First-principles data

According to HSE06 on r²SCAN geometries, a Ga atom (neighbours O at 1.80, 1.81 and 1.84 Å; H at 1.70 Å; nearest metal Zn at 3.02 Å; 1.7 Å from the defect) at an O vacancy holding one H (charge -1; as H on metal; the missing O was bonded to 1 In, 1 Ga and 2 Zn; nearest metals Ga at 1.9 Å, Zn at 2.1 Å, In at 2.3 Å, Ga at 2.4 Å and Zn at 2.5 Å) in amorphous InGaZnO4 generated with a cooling rate of 270 K/ps (remark: such values missed their lab check; a learned potential made the glass; metals trap two of the electrons, and in HSE06 such forms are almost never as stable as charge +1) has a nuclear quadrupole coupling constant C_Q of ⁷¹Ga of 16.2 MHz and an asymmetry parameter of the nuclear quadrupole interaction of 0.84.